Simulation summary

| crystal | space group | system | method | remark | result |
|---|---|---|---|---|---|
| monoclinic chromium diphosphide | No. 12 | (100) facet, film thickness 17.6 Å | DFT-LDA | - | D(E) averaged from about 0.2 eV below to about 0.2 eV above EF 0.393 states/eV per atom |
| orthorhombic MgRuGa | No. 38 | - | DFT-LDA | - | D(E) averaged from about 0.2 eV below to about 0.2 eV above EF 0.382 states/eV per atom |
| YAu3Ga2 | C2/m | (110) surface, 8.5 Å film | DFT-LDA | - | D(E) averaged from about 0.2 eV below to about 0.2 eV above EF 0.482 states/eV per atom |
| hexagonal Zr3NbC2N2 | No. 187 | (11-20) facet, film thickness 4.8 Å | r²SCAN | - | D(E) averaged from about 0.2 eV below to about 0.2 eV above EF 0.642 states/eV per atom |
| NiAl2 | - | (100) film, about 8 Å thick ({100} on the underlying tetragonal axes), with In for the outermost Al | r2SCAN+rVV10 | doubtful | D(E) averaged from about 0.2 eV below to about 0.2 eV above EF 0.337 states/eV per atom |
| monoclinic CaMg3Zn | No. 11 | (010) facet, film thickness 4.3 Å | GGA-PBEsol | doubtful | D(E) averaged from about 0.2 eV below to about 0.2 eV above EF 0.742 states/eV per atom |
| cubic VMnFeAl | No. 216 | - | rev-vdW-DF2 | - | D(E) averaged from about 0.2 eV below to about 0.2 eV above EF 0.748 states/eV per atom; Fermi-surface average of vF 2.032 10⁵ m/s; spin polarization near the Fermi level -82.04 %; maximum local spin moment 0.817 Bohr magnetons |
| Ir5Rh4 | I4/mmm | (001) surface, 3.8 Å film | GGA-PBEsol | - | D(E) averaged from about 0.2 eV below to about 0.2 eV above EF 1.887 states/eV per atom |